Simulation summary

## Ga_As defect near the HfO2-on-GaAs(110) interface, 5.2 Å from interface 1 toward the GaAs bulk, top (110) GaAs/HfO2 boundary, bonds to 4 Ga
HSE06 hybrid DFT results
remark: one site in one model; one charge is only metastable; its depth differs with its charge; this method missed its lab check; includes rebonding
Franck–Condon (vertical) charge transition level, +2 → +1, above the GaAs valence band edge: 0.67 eV
Franck-Condon relaxation energy in charge state +1 after the vertical transition from +2: 0.78 eV
mass-weighted atomic displacement on charge capture or emission, ΔQ (+2/+1): 11.1 amu^½ Å